Simulation summary

1. InGaZnO₄ in the amorphous state, O atom (neighbours Ga at 1.84 Å (which has 3 O), Zn at 1.95 Å (5 O), Zn at 1.98 Å (5 O); 2.53 Å from the defect) at an O vacancy (charge 0; the missing O was bonded to 1 In, 1 Ga and 2 Zn; nearest metals Ga at 1.5 Å, Zn at 1.7 Å, In at 2.3 Å, Zn at 2.6 Å and Zn at 3.3 Å), smeared by 1 eV, energy axis anchored to the peak position measured for ZnO: r²SCAN with half a core hole (remark: such values missed their lab check; a learned potential made the glass) oxygen K-edge photoabsorption onset (defined by σ reaching 0.25 Mb) 531.29 eV, normalized first moment of the O K-edge XAS spectrum over 528–548 eV 538.94 eV, O K-edge XAS peak position (1st of 4 peaks) 534.6 eV, O K-edge NEXAFS peak energy (2nd peak out of 4) 537.7 eV, E_peak (O K-edge absorption, peak 3 of 4) 541.3 eV, position of the 4th of 4 absorption peaks at the O K edge 546.2 eV